At the ωB97M-V//ωB97X-D3(BJ) level, the electron-attachment-induced fragmentation of vapor-phase RuH₂(PF₃)₃ into RuH(PF₃)₃⁻ and neutral H (remark: not checked against measurements) shows an Eth (thermochemical, 0 K) of 0.25 eV.
According to PBE0-D3(BJ)//ωB97X-D3(BJ), the gas-phase dissociative electron attachment e⁻ + SiMe(OMe)2 → SiMe(OMe)⁻ + OCH3 (remark: not checked against measurements) has an Eth (thermochemical, 0 K) of 3.07 eV.
At the B2GP-PLYP-D3(BJ)//ωB97X-D3(BJ) level, dissociative ionization of gaseous AlH₂(NH₂) to AlH₂⁺ + NH₂ + 2e⁻ by electron impact (remark: not checked against measurements) shows an Eth (thermochemical, 0 K) of 11.69 eV.
At the r2SCAN-D4//ωB97X-D3(BJ) level, the gas-phase DEA pathway of MoO(OH) with MoO⁻ as the ionic fragment and OH as the neutral fragment (remark: not checked against measurements; a ground state's spin is unsure) shows an Eth (thermochemical, 0 K) of 4.00 eV.
According to PBE0-D3(BJ)//ωB97X-D3(BJ), the production of O₂CH⁻ plus TiCl₃ by dissociative attachment of a free electron to vapor-phase TiCl₃(O₂CH) (remark: not checked against measurements) has an Eth (thermochemical, 0 K) of 0.46 eV.
At the PBE0-D3(BJ)//ωB97X-D3(BJ) level, the gas-phase dissociative ionization e⁻ + Sc(MeCp) → Sc + MeCp⁺ + 2 e⁻ (remark: not checked against measurements; a ground state's spin is unsure) shows an Eth (thermochemical, 0 K) of 11.57 eV.
According to ωB97M-V//ωB97X-D3(BJ), the gas-phase ion-pair formation e⁻ + CuCp(CO) → CuCp⁻ + CO⁺ + e⁻ (remark: not checked against measurements; a structure keeps a stray imaginary mode) has an Eth (thermochemical, 0 K) of 15.26 eV.
According to r2SCAN-D4//ωB97X-D3(BJ), the gas-phase DEA pathway of SnCl₂(NH₂) with SnCl₂⁻ as the ionic fragment and NH₂ as the neutral fragment (remark: not checked against measurements) has an Eth (thermochemical, 0 K) of -0.35 eV.
At the r2SCAN-D4//ωB97X-D3(BJ) level, the electron-induced dipolar dissociation of gaseous TaOBr₂ into Br⁻ and TaOBr⁺ (remark: not checked against measurements) shows an Eth (thermochemical, 0 K) of 9.15 eV.
According to r2SCAN-D4//ωB97X-D3(BJ), the gas-phase dissociative ionization e⁻ + Rh(CO)(PH3) → Rh(PH3)⁺ + CO + 2 e⁻ (remark: not checked against measurements) has an Eth (thermochemical, 0 K) of 8.91 eV.
According to PBE0-D3(BJ)//ωB97X-D3(BJ), the gas-phase ion-pair formation e⁻ + ZnCl(Me-amd) → Zn(Me-amd)⁺ + Cl⁻ + e⁻ (Me-amd: N,N'-dimethylacetamidinato) (remark: not checked against measurements) has an Eth (thermochemical, 0 K) of 7.66 eV.
According to ωB97M-V//ωB97X-D3(BJ), the gas-phase electron-impact dissociative ionization e + CClBrI → CClI⁺ + Br + 2e (remark: not checked against measurements) has an Eth (thermochemical, 0 K) of 10.90 eV.
At the CCSD(T)//ωB97X-D3(BJ) level, the gas-phase dissociative electron attachment e⁻ + InMe2(GeH3) → InMe2 + GeH3⁻ (remark: not checked against measurements) shows an Eth (thermochemical, 0 K) of 1.04 eV.
According to CCSD(T)//ωB97X-D3(BJ), the gas-phase dissociative electron attachment e⁻ + SiMe3(iPr) → SiMe3⁻ + iPr (remark: not checked against measurements) has an Eth (thermochemical, 0 K) of 2.74 eV.
According to PBE0-D3(BJ)//ωB97X-D3(BJ), the ionizing collision of an electron with a free (SiCl₃)₂O molecule producing SiCl₃OSiCl₂ + Cl⁺ + 2e (parent molecule: hexachlorodisiloxane) (remark: not checked against measurements) has an Eth (thermochemical, 0 K) of 17.66 eV.
At the B2GP-PLYP-D3(BJ)//ωB97X-D3(BJ) level, the gas-phase dissociative electron attachment e⁻ + AsCl2(OtBu) → AsCl(OtBu)⁻ + Cl (remark: not checked against measurements) shows an Eth (thermochemical, 0 K) of 1.97 eV.
At the r2SCAN-D4//ωB97X-D3(BJ) level, dissociative ionization of gaseous ScCl₃(PH₃) to ScCl₃⁺ + PH₃ + 2e⁻ by electron impact (remark: not checked against measurements) shows an Eth (thermochemical, 0 K) of 11.56 eV.
According to CCSD(T)//ωB97X-D3(BJ), the gas-phase dissociative ionization e⁻ + Au(OH) → Au⁺ + OH + 2 e⁻ (remark: not checked against measurements) has an Eth (thermochemical, 0 K) of 11.53 eV.
According to ωB97M-V//ωB97X-D3(BJ), the electron-attachment-induced fragmentation of vapor-phase SiH₂F into SiH₂⁻ and neutral F (remark: not checked against measurements) has an Eth (thermochemical, 0 K) of 4.28 eV.
At the B2GP-PLYP-D3(BJ)//ωB97X-D3(BJ) level, the electron-attachment-induced fragmentation of vapor-phase CrO₂Cl into CrOCl⁻ and neutral O (remark: not checked against measurements; the double hybrid and the other functionals disagree; spin-contaminated) shows an Eth (thermochemical, 0 K) of 1.51 eV.
According to PBE0-D3(BJ)//ωB97X-D3(BJ), the gas-phase dissociative ionization e⁻ + Htriaz → (CH3)2CHNNNH + iPr⁺ + 2 e⁻ (parent molecule: 1,3-diisopropyltriazene) has an Eth (thermochemical, 0 K) of 10.42 eV.
According to B2GP-PLYP-D3(BJ)//ωB97X-D3(BJ), dissociative ionization of gaseous HfF by electron impact to give Hf + F⁺ + 2 e⁻ (remark: not checked against measurements; an atom's spin-orbit lowering may be too small) has an Eth (thermochemical, 0 K) of 24.24 eV.
According to r2SCAN-D4//ωB97X-D3(BJ), the gas-phase dissociative electron attachment e⁻ + InMe2(OtBu) → InMe2 + OtBu⁻ (remark: not checked against measurements) has an Eth (thermochemical, 0 K) of 1.55 eV.
According to ωB97M-V//ωB97X-D3(BJ), the gas-phase ion-pair formation e⁻ + SiCl(OMe)2 → SiCl(OMe)⁻ + OCH3⁺ (rearranged) + e⁻ (remark: not checked against measurements) has an Eth (thermochemical, 0 K) of 9.50 eV.
According to ωB97M-V//ωB97X-D3(BJ), the gas-phase dissociative ionization e⁻ + Y(OMe)3 → Y(OMe)2⁺ + OCH3 + 2 e⁻ (remark: not checked against measurements) has an Eth (thermochemical, 0 K) of 10.15 eV.
According to PBE0-D3(BJ)//ωB97X-D3(BJ), the gas-phase dissociative ionization e⁻ + AlCl2(NHtBu) → AlCl2⁺ + NHtBu + 2 e⁻ (remark: not checked against measurements) has an Eth (thermochemical, 0 K) of 12.02 eV.
At the PBE0-D3(BJ)//ωB97X-D3(BJ) level, the gas-phase ion-pair formation e⁻ + SiHMe3 → SiHMe2⁺ + CH3⁻ + e⁻ (remark: not checked against measurements) shows an Eth (thermochemical, 0 K) of 10.58 eV.
According to PBE0-D3(BJ)//ωB97X-D3(BJ), the gas-phase dissociative ionization e⁻ + InMe(OH) → In(OH)⁺ + CH3 + 2 e⁻ (remark: not checked against measurements) has an Eth (thermochemical, 0 K) of 9.65 eV.
According to CCSD(T)//ωB97X-D3(BJ), the production of NH₂⁻ plus IrCl₃ by dissociative attachment of a free electron to vapor-phase IrCl₃(NH₂) (remark: not checked against measurements) has an Eth (thermochemical, 0 K) of 1.93 eV.
According to r2SCAN-D4//ωB97X-D3(BJ), the electron-induced dipolar dissociation of gaseous SeCl(NCO) into Cl⁻ and Se(NCO)⁺ (remark: not checked against measurements) has an Eth (thermochemical, 0 K) of 7.89 eV.
According to ωB97M-V//ωB97X-D3(BJ), the gas-phase dissociative ionization e⁻ + InMe → In + CH3⁺ + 2 e⁻ (remark: not checked against measurements) has an Eth (thermochemical, 0 K) of 11.95 eV.
According to ωB97M-V//ωB97X-D3(BJ), the gas-phase ion-pair formation e⁻ + InMe3(NHMe2) → InMe3⁻ + HNMe2⁺ + e⁻ (remark: not checked against measurements) has an Eth (thermochemical, 0 K) of 8.79 eV.